Calculated properties

β-USi<sub>2</sub> (P6/mmm), biaxially strained by +3% in the (10-10) plane; HSE06; electronic density of states near the Fermi level (within about 0.2 eV) 0.496 states/eV per atom; spin polarization ratio near the Fermi energy 22.21 %; highest spin moment of any atom 1.953 μB; strain energy -50.63 meV atom⁻¹; mean in-plane stress σ<sub>∥</sub> (positive = tensile) 4.518 GPa